Computed values

HSE06 predicts that the Zn$_{\mathrm{Sn}}$ defect (next to 6 Pd and 3 Pt) in PdPtSn (P$\bar{6}$2m) (on 1 of 9 sublattice sites) (remark: doubtful: it includes the strain energy of another functional's geometry) has a ΔE$_{sub}$ of 0.68 eV. MGGAC predicts that a thin film exposing the (111) face of MoO$_2$ (~8 Å thick) has a magnetic moment per atom of 0.67 μB per atom. HSEsol predicts that the (10-11) surface of Sc6BiO12 (R-3) (11.9 Å film) (remark: doubtful: it includes the strain energy of another functional's geometry) has a surface energy σ of 1.33 J/m2. r2SCAN gives BaBr$_2$H$_4$O$_2$(001) surface (C2/c) (15.2 Å thick film) an ionization potential of 6.76 eV.